* Be3ZnCd2Se3Te3 (P31m), (10-10) surface, 6.1 Å film: PET-MAD-S 1.6+D3(BJ) (machine-learned potential) surface energy σ 0.48 J/m^2
* CdZn$_4$Te$_5$ (Cm), (010) slab, film 8.7 angstroms in thickness: vdW-DF-cx ionization energy 5.31 eV
* CoPtNi$_2$ (P4mm), (110) slab, film 5.5 angstroms in thickness: HSEsol work function φ 4.73 eV
* TaV$_5$C$_6$ (C2/m), (010) slab, film 4.4 angstroms in thickness: HSEsol work function φ 4.47 eV